Simulation summary

trigonal Ba3ScTi2O9 in P-3m1, V_O× defect (next to 1 Sc and 1 Ti), 30-atom cell; vdW-DF-C09; density of states within about 0.4 eV of the Fermi level 0.000 states/eV per atom; largest spin moment on one atom 0.000 μB
tetragonal Sr2Pt4Zn3In in P-4m2; optB86b-vdW; density of states within about 0.4 eV of the Fermi level 0.360 states/eV per atom
MgScAg10 in Imm2; BLYP; density of states within about 0.4 eV of the Fermi level 0.419 states/eV per atom
cubic Ba3AsO in Pm-3m; r2SCAN; density of states within about 0.4 eV of the Fermi level 0.489 states/eV per atom